{"formula": "InGaO3", "sg": "R3c", "case": "Mo substituting for In, 12.5% Mo", "xc": "DFT (PBEsol)", "net spin moment of the cell [μB]": 2.926}
{"formula": "orthorhombic Mn₂CoIrSi₂", "sg": "Pmc2₁", "xc": "r2SCAN+rVV10", "density of states within about 0.4 eV of the Fermi level [states/eV per atom]": 0.387, "spin polarisation near the Fermi level [%]": -26.09, "largest spin moment on one atom [μB]": 3.422}
{"formula": "rhombohedral ordered Sc₀.₅Al₀.₅N (101̄0)", "sg": "R3̄m", "case": "4.4-Å-thick slab", "xc": "DFT (PBE)", "electron affinity [eV]": 3.30}
{"formula": "AlH3", "sg": "R-3c", "case": "(11-20) surface, 11.2 Å film", "xc": "revPBE+D3(BJ)", "electron affinity [eV]": 4.93}
{"formula": "orthorhombic NbW₃Se₈", "sg": "Pmm2", "case": "neutral Va_Se (site 2 of 4), 24 atoms per supercell", "xc": "PBE+D3(BJ)", "remark": "doubtful", "density of states within about 0.4 eV of the Fermi level [states/eV per atom]": 0.197}
{"formula": "orthorhombic ScInAlN₃ (010)", "sg": "Imm2", "case": "6.7-Å-thick slab", "xc": "DFT (PBEsol)", "mean distance to the nearest neighbour [Å]": 2.133, "distance between the film's outermost nuclei [Å]": 4.598, "shortest distance between two atoms [Å]": 2.055}
{"formula": "ZrCuSn2", "sg": "P4/nmm", "xc": "DFT (PBEsol)", "lowest optical phonon at the zone centre (negative if imaginary) [cm⁻¹]": 55.36}
{"formula": "NbTiGe2", "sg": "Cmmm", "case": "(010) surface, 9.5 Å film", "xc": "DFT (PBEsol)", "remark": "doubtful: it includes the strain energy of another functional's geometry", "surface energy [J/m²]": 1.26}
{"formula": "orthorhombic Fe₂PtNi (110)", "sg": "Pmmm", "case": "6.3-Å-thick slab", "xc": "DFT (PBEsol)", "net moment [μB per atom]": 1.69}
{"formula": "monoclinic SiO₂ (010)", "sg": "Cc", "case": "4.4-Å-thick slab", "experiment": "SiO2 (amorphous): ionisation energy = 9.4 eV", "xc": "HSE06@PBE", "ionization potential [eV]": 9.66}
{"formula": "Hf2TiC3", "sg": "P-3m1", "case": "neutral O interstitial, 24-atom cell, from the pure elements", "xc": "DFT (PBEsol)", "defect formation energy [eV]": 1.06}
{"formula": "monoclinic ZrSnS₄", "sg": "P2/m", "case": "2D sheet, 1 monolayer", "xc": "DFT (PBEsol)", "electron affinity [eV]": 6.34}
{"formula": "c-BP", "experiment": "band gap = 2.0 eV (adamantine, 300 K)", "xc": "PBE0", "calculated band gap [eV]": 2.88}
{"formula": "rhombohedral ordered Li₂S₀.₅Se₀.₅ (112̄0)", "sg": "R3̄m", "case": "6.2-Å-thick slab", "xc": "HSE06 hybrid DFT", "calculated band gap [eV]": 3.87}
{"formula": "SrPt2", "sg": "Fd-3m", "case": "neutral Pt vacancy, 24-atom cell", "xc": "optB88-vdW", "density of states within about 0.4 eV of the Fermi level [states/eV per atom]": 0.527}
{"formula": "monoclinic Sn₃S₂Se₄", "sg": "Cm", "xc": "PBE+D3(BJ)", "remark": "doubtful", "hole mass (harmonic mean over directions) [m_e]": 0.574}
{"formula": "tetragonal HfSnO₄", "sg": "P4̄2₁m", "case": "Ge_Hf, 1/4 substitution", "xc": "PET-OMat-S (machine-learned potential)", "substitution energy [eV]": 6.03}
{"formula": "monoclinic ordered Al₀.₅Ga₀.₅P₀.₅As₀.₅", "sg": "Pm", "xc": "DFT (PBEsol)", "mean distance from Al to its 4 nearest neighbours [Å]": 2.408, "mean distance from Ga to its 4 nearest neighbours [Å]": 2.408}
{"formula": "CuPt-ordered Ga2PAs", "sg": "R3m", "case": "(11-20) surface, 5.9 Å film", "experiment": "GaP0.5As0.5 (alloy, F-43m): smallest direct gap = 2.04 eV (polycrystal, 1e+17 carriers per cm³, 300 K, electroreflectance)", "xc": "DFT-LDA", "calculated smallest direct gap [eV]": 0.475}
{"formula": "monoclinic Sn₃PtSe₈", "sg": "C2/m", "xc": "DFT-LDA", "calculated smallest direct gap [eV]": 0.678}
{"formula": "orthorhombic HfTiN", "sg": "Cmmm", "xc": "MACE-MPA-0 (machine-learned potential)", "shear modulus (Hill average) [GPa]": 110.0, "Young's modulus (Hill average) [GPa]": 280.9}
{"formula": "B₆C₃SeS₂", "case": "neutral B_C in a sheet, 36 atoms per supercell", "xc": "DFT (PBEsol)", "remark": "doubtful", "work function [eV]": 4.88}
{"formula": "TaWGeSi3", "sg": "Amm2", "case": "(010) surface, 4.6 Å film", "xc": "DFT (PBE)", "remark": "doubtful: it includes the strain energy of another functional's geometry", "surface energy [J/m²]": 1.91}
{"formula": "trigonal ordered InAs₀.₅P₀.₅", "sg": "P3m1", "case": "Fe_In (next to 1 As and 3 P), 1/18 substitution", "xc": "r2SCAN meta-GGA", "substitution energy [eV]": 1.47}